First-principles data

At the r²SCAN molecular dynamics level, the S recoil in MoS₂ (2H polytype, 3-fold Mo-coordinated, 150-atom supercell at 0 K, r2SCAN+rVV10 lattice constants, recoil along [-1 0.04 0.96 0.42], 4° from the nearest bond direction, impact parameter 0.2 Å to the Mo atom 2.4 Å ahead, single trajectory at a 24.8 eV recoil) shows a ΔE_pot at 444.49 fs (relative to the pristine crystal) of 14.07 eV and a ΔE_pot at 663.24 fs (relative to the pristine crystal) of 12.16 eV.

At the r2SCAN level, the As recoil in AlAs [F4̄3m, no. 216] (one 46.9 eV recoil event along [-0.08 -1 -0.75] in a 144-atom cell at 0 K, 4-fold coordinated by Al, launched 33° from the vector to a bonded neighbour, initial line of flight passing 0.6 Å from the As atom 4.0 Å ahead) (remark: not checked against measurements) shows a highest potential energy of any trajectory frame, referenced to the ideal crystal of 33.66 eV.

According to r²SCAN molecular dynamics, the N recoil in BN [F4̄3m, no. 216] (one 32.6 eV recoil event along [0.75 0.4 1] in a 184-atom cell at 0 K, 4-fold coordinated by B, launched 54° from the vector to a bonded neighbour, initial line of flight passing 0.9 Å from the N atom 2.4 Å ahead) has a ΔE_pot at 27.35 fs (relative to the pristine crystal) of 25.66 eV, a ΔE_pot at 38.51 fs (relative to the pristine crystal) of 25.31 eV, a ΔE_pot at 58.91 fs (relative to the pristine crystal) of 22.56 eV, a ΔE_pot at 86.69 fs (relative to the pristine crystal) of 23.02 eV and a ΔE_pot at 130.15 fs (relative to the pristine crystal) of 20.95 eV.

At the r2SCAN level, the C recoil in SiC [P6₃mc, no. 186] (4H phase, one MD run in a 192-atom cell at 0 K, primary knock-on atom at one of the nonequivalent lattice sites with 4 silicon neighbours, launched with 32.6 eV roughly 3° from [101̄0] and 59° from head-on with a bonded atom, its line of flight missing the silicon atom 3.5 Å ahead by 0.7 Å) (remark: not checked against measurements) shows a highest potential energy of any trajectory frame, referenced to the ideal crystal of 26.20 eV.